Computed values

Compound & Space group & System & Theory & Remark & Result \\
\hline
3C-SiC & F4̄3m, no. 216 & Ni-on-Si substitution, lowest-energy configuration for each charge state & DD-r²SCAN & not checked against measurements & relaxation volume of the defect with charge -1, electron chemical potential at the VBM 3.1 Å3; relaxation volume at charge -1, Fermi level at the bottom of the conduction band 3.4 Å3; ∂E^f/∂ε_biax, (001) plane, tensile ε > 0, q = -1, E_F = VBM -61 meV/%; formation energy strain slope, uniaxial tension ∥ [110], q = -1, E_F − E_VBM = 0 -32 meV/% \\
diamond cubic Si & Fd-3m & Zn on Si's site next to interstitial Li, in its lowest form at each charge & hybrid DFT (HSE06) & - & relaxation volume in charge state 0 8.3 Å3; min. slope of formation energy vs. (001) biaxial tensile strain across orientational variants of the defect, charge 0 -71 meV/%; maximum dE_f/dε over defect orientations for biaxial tensile strain in the (001) plane, charge state 0 -60 meV/%; dE_f/dε for uniaxial stress ∥ [110] (ε > 0 in tension, q = 0, min. over orientations) -59 meV/%; highest slope of formation energy vs. tensile strain among defect orientations, uniaxial stress along [110], charge 0 3 meV/% \\